WVSe2Te2 [P-6m2, #187] | rVV10 | a-axis lattice constant 3.478 angstrom | unit-cell parameter c 13.64 angstrom
HfTi2C3 [P-3m1, #164] | GGA-PBE | a-axis lattice constant 3.153 angstrom | unit-cell parameter c 7.687 angstrom | ρ 7.783 g/cm³ | average nearest-neighbor distance ⟨d_NN⟩ 2.213 angstrom | minimum interatomic distance 2.199 angstrom
TiMo6 [C2/m, #12] | GGA-PBEsol | a-axis lattice constant 17.92 angstrom | cell parameter along the b axis 4.412 angstrom | unit-cell parameter c 2.726 angstrom | ρ 9.663 g/cm³ | average nearest-neighbor distance ⟨d_NN⟩ 2.684 angstrom | ∠(a, c) of the conventional cell 95.99 deg
Ni2SbPS6 [P31m, #157] | rev-vdW-DF2 | a-axis lattice constant 5.934 angstrom | unit-cell parameter c 6.227 angstrom | ρ 4.044 g/cm³ | average nearest-neighbor distance ⟨d_NN⟩ 2.228 angstrom | mean interlayer distance 6.227 angstrom
TiMoN [C2/c, #15] | GGA-PBEsol | a-axis lattice constant 5.931 angstrom | cell parameter along the b axis 8.044 angstrom | unit-cell parameter c 4.137 angstrom
ordered Sc0.5Al0.5N [C2/m, #12], +1% biaxial epitaxial strain on (11-20), i.e. {110} referred to the cubic parent cell | GGA-PBE | a-axis lattice constant 5.349 angstrom | cell parameter along the b axis 3.043 angstrom | unit-cell parameter c 5.300 angstrom
GaAl2PAs2 [P3m1], Si substituting for As (next to 4 Al), 1 in 8 | GGA-PBE | a-axis lattice constant 3.988 angstrom | unit-cell parameter c 9.875 angstrom | mean dopant-site bond length (CN = 4) 2.450 angstrom | volumetric strain based on volume per atom 0.049 %
HfSSe, isolated sheet | GGA-PBEsol | a-axis lattice constant 3.654 angstrom | cell parameter along the b axis 6.325 angstrom | average nearest-neighbor distance ⟨d_NN⟩ 2.574 angstrom | thickness d from the bottommost to the topmost atom 3.228 angstrom | Hf–neighbour distance averaged over the 6 closest atoms 2.596 angstrom
ordered Mg0.5Zn0.5O [P-4m2, #115], Mg-site Cu (Cu_Mg), +2% (001) epitaxial strain, dopant fraction 1/8 | GGA-PBE | a-axis lattice constant 3.350 angstrom | unit-cell parameter c 4.384 angstrom | mean dopant-site bond length (CN = 4) 2.011 angstrom | volumetric strain based on volume per atom -0.491 %
Hf5C2N3 [C2/m, #12], N-site O (O_N) (site 1 of 2), 1 in every 9 substituted | GGA-PBE | a-axis lattice constant 10.76 angstrom | cell parameter along the b axis 3.243 angstrom | unit-cell parameter c 7.941 angstrom | mean dopant-site bond length (CN = 6) 2.364 angstrom | volumetric strain based on volume per atom 0.151 %
MoW2N3 [R32, #155], W-site Ta (Ta_W), 25% Ta-doped | r²SCAN | a-axis lattice constant 4.982 angstrom | unit-cell parameter c 8.580 angstrom | mean dopant-site bond length (CN = 6) 2.192 angstrom | volumetric strain based on volume per atom 0.988 %
MoRe3S4Te4 [R3m], Al substituting for Mo, 1 in 4 | r²SCAN | a-axis lattice constant 7.104 angstrom | unit-cell parameter c 18.29 angstrom | mean dopant-site bond length (CN = 3) 2.392 angstrom | volumetric strain based on volume per atom 1.406 %